Computed values

Crystal	Theory	Remark	Result
the reaction MoO(C2H4)F3* → MoOF3* + C2H4* on Mo(110)	harmonic transition-state theory on rev-vdW-DF2	this method missed its lab check on barriers	log10 k_fwd (s⁻¹) at 200 °C 10.6; log10 k_fwd (s⁻¹) at 300 °C 10.9; log10 k_fwd (s⁻¹) at 400 °C 11.2; log10(k_rev/s⁻¹) at 300 °C, per site at unit coverages 6.2
CH3CH* → CH3* + CH* on Ru(0001)	harmonic transition-state theory on optB88-vdW//rev-vdW-DF2	the same calculation in rev-vdW-DF2 missed its lab check on barriers	log10 k_fwd (s⁻¹) at 200 °C 3.3; log10 k_fwd (s⁻¹) at 300 °C 5.0; log10 k_fwd (s⁻¹) at 400 °C 6.2; log10(k_rev/s⁻¹) at 300 °C, per site at unit coverages 0.9
cyclo[CH2CH2CH2CH2CH2]_ads → cyclo[CH2CH2CH2CH2CH]_ads + H_ads at the iridium (111) surface	harmonic transition-state theory on rev-vdW-DF2	this method missed its lab check on barriers	log10 k_fwd (s⁻¹) at 200 °C 7.2; log10 k_fwd (s⁻¹) at 300 °C 8.2; log10 k_fwd (s⁻¹) at 400 °C 9.0; log10(k_rev/s⁻¹) at 300 °C, per site at unit coverages 7.1; log10 γ at 300 °C, γ = reaction probability per gas-surface collision -2.4